Compound  Symmetry  System  Theory  Remark  Result
alpha-Ga2O3  R-3c  interstitial Mg  DD-RSH-CAM  -  shortest Mg–O separation, defect charge +2 2.00 Å
cassiterite (SnO2)  -  point defect Mg(Sn)  DD-RSH-CAM  this charge state isn't settled  shortest Mg–O separation, defect charge +2 1.90 Å; off-center distance of the Mg dopant, charge state +2 0.35 Å; shortest Mg–O separation, defect charge +1 1.93 Å; off-center distance of the Mg dopant, charge state +1 0.37 Å; shortest Mg–O separation, defect charge -1 2.02 Å; off-center distance of the Mg dopant, charge state -1 0.13 Å
cubic In2O3  -  point defect Mg(In), at the 24d position, 6 × O at ⟨d⟩ = 2.19 Å  HSE06  this charge state isn't settled  shortest Mg–O separation, defect charge +3 1.96 Å; off-center distance of the Mg dopant, charge state +3 0.46 Å; shortest Mg–O separation, defect charge +1 2.07 Å; off-center distance of the Mg dopant, charge state +1 0.22 Å; shortest Mg–O separation, defect charge -1 2.09 Å; off-center distance of the Mg dopant, charge state -1 0.01 Å
cubic Sc2O3  Ia-3  point defect Mg(Sc), at the 24d position, 6 × O at ⟨d⟩ = 2.12 Å  DD-RSH-CAM  -  shortest Mg–O separation, defect charge +3 1.92 Å; off-center distance of the Mg dopant, charge state +3 0.49 Å; shortest Mg–O separation, defect charge +1 2.04 Å; off-center distance of the Mg dopant, charge state +1 0.21 Å; shortest Mg–O separation, defect charge -1 2.08 Å; off-center distance of the Mg dopant, charge state -1 0.03 Å
rutile GeO2  P42/mnm  interstitial Mg  HSE06  -  shortest Mg–O separation, defect charge +2 1.83 Å
hexagonal La2O3  P-3m1  point defect Mg(i)  HSE06  this charge state isn't settled  shortest Mg–O separation, defect charge +2 2.21 Å; shortest Mg–O separation, defect charge 0 1.97 Å
wurtzite ZnO  P63mc  interstitial Mg  DD-RSH-CAM  -  shortest Mg–O separation, defect charge +2 1.91 Å
tausonite (SrTiO3)  -  point defect Mg(i)  r²SCAN  -  shortest Mg–O separation, defect charge +2 1.90 Å
inverse spinel Zn2SnO4  P4122  point defect Mg(i)  HSE06  the guest may have taken a host atom's site  shortest Mg–O separation, defect charge +2 2.04 Å
bixbyite Dy2O3  -  point defect Mg(Dy), substitutional site 8a, coordination number 6 with O ligands, mean bond length at the site 2.28 Å  HSE06  -  shortest Mg–O separation, defect charge +3 1.93 Å; off-center distance of the Mg dopant, charge state +3 0.66 Å; shortest Mg–O separation, defect charge +2 1.96 Å; off-center distance of the Mg dopant, charge state +2 0.48 Å; shortest Mg–O separation, defect charge +1 2.01 Å; off-center distance of the Mg dopant, charge state +1 0.34 Å
HfO2  Pca21  interstitial Mg  DD-RSH-CAM  -  shortest Mg–O separation, defect charge +2 1.87 Å; shortest Mg–O separation, defect charge 0 1.91 Å
anatase TiO2  I41/amd  point defect Mg(Ti)  DD-RSH-CAM  this charge state isn't settled  shortest Mg–O separation, defect charge +4 1.87 Å; off-center distance of the Mg dopant, charge state +4 0.32 Å; shortest Mg–O separation, defect charge +1 1.89 Å; off-center distance of the Mg dopant, charge state +1 0.51 Å; shortest Mg–O separation, defect charge -2 2.03 Å; off-center distance of the Mg dopant, charge state -2 0.00 Å
ZrO2  Pca21  interstitial Mg  HSE06  -  shortest Mg–O separation, defect charge +2 1.89 Å; shortest Mg–O separation, defect charge 0 1.92 Å
B-Nb2O5  C2/c  point defect Mg(i)  r²SCAN  -  shortest Mg–O separation, defect charge +2 1.94 Å; shortest Mg–O separation, defect charge +1 1.93 Å